{"compound": "TiMn2B6", "space_group": "R-3m", "method": "PBE", "lattice constant a [Å]": 5.186, "lattice constant c [Å]": 9.205}
{"compound": "1T-PtTe₂", "system": "Se_Te center, 1 in 18", "method": "r²SCAN+D3(BJ)", "lattice constant a [Å]": 4.021, "lattice constant c [Å]": 5.280, "mean distance from the doped site to its 3 nearest neighbours [Å]": 2.598, "change in volume per atom [%]": -0.764}
{"compound": "SnGe₄C", "space_group": "P3m1", "method": "PBEsol", "lattice constant a [Å]": 3.857, "lattice constant c [Å]": 9.739, "density [g/cm³]": 5.576, "mean distance to the nearest neighbour [Å]": 2.262, "shortest distance between two atoms [Å]": 1.967}
{"compound": "ordered MnPS₁.₅Te₁.₅", "space_group": "Cm", "method": "rev-vdW-DF2", "lattice constant a [Å]": 6.399, "lattice constant b [Å]": 11.07, "lattice constant c [Å]": 7.009, "density [g/cm³]": 4.565, "mean distance to the nearest neighbour [Å]": 2.324, "β of the conventional cell [°]": 107.5}
{"compound": "PtSSe", "space_group": "P21/m", "method": "PBE+D3(BJ)", "lattice constant a [Å]": 4.767, "lattice constant b [Å]": 3.676, "lattice constant c [Å]": 6.361, "β of the conventional cell [°]": 90.25}
{"compound": "ordered In₀.₅Al₀.₅As₀.₅Sb₀.₅", "space_group": "P222₁", "method": "PBE", "lattice constant a [Å]": 6.189, "lattice constant b [Å]": 6.200, "lattice constant c [Å]": 6.180, "density [g/cm³]": 4.740, "mean distance to the nearest neighbour [Å]": 2.617, "shortest distance between two atoms [Å]": 2.537}
{"compound": "Ni₃Fe", "space_group": "Pmmn", "method": "PBE", "lattice constant a [Å]": 4.058, "lattice constant b [Å]": 5.026, "lattice constant c [Å]": 4.350, "density [g/cm³]": 8.681, "mean distance to the nearest neighbour [Å]": 2.488, "shortest distance between two atoms [Å]": 2.485}
{"compound": "ordered In₀.₅Ga₀.₂₅Al₀.₂₅As", "space_group": "R3m", "system": "Si_Ga center, 1 in 4", "method": "LDA", "lattice constant a [Å]": 4.130, "lattice constant c [Å]": 40.35, "mean distance from the doped site to its 4 nearest neighbours [Å]": 2.431, "change in volume per atom [%]": 0.247}